Calculated properties

Crystal; Symmetry; System; Theory; Result
δ-AuSn(0001) surface; P6₃/mmc, #194; a half-occupied layer of Sn termination above Au; r²SCAN; work function φ 4.60 eV
rhombohedral Li₇TaO₆; R3, #146; Ni_Li center, Wyck. 9b, frac. coords. 0.02 0.73 0.56; HSE06; "(2+/+) thermodynamic transition level above the valence band edge 0.78 eV; (2+/+) thermodynamic transition level below the conduction band edge 5.32 eV; (+/0) thermodynamic transition level above the valence band edge 3.32 eV; (+/0) thermodynamic transition level below the conduction band edge 2.78 eV; (0/-) thermodynamic transition level above the valence band edge 4.93 eV; (0/-) thermodynamic transition level below the conduction band edge 1.16 eV"
orthorhombic NaIO₂F₂(110) surface; Cmcm, #63; a half-occupied layer of Na termination above F, from the bulk band edges; r²SCAN; ionisation energy 7.20 eV
wurtzite ZnO; -; nearest-neighbor Ag_Zn–Sn_Zn pair; r²SCAN; (2+/+) thermodynamic transition level above the valence band edge -0.20 eV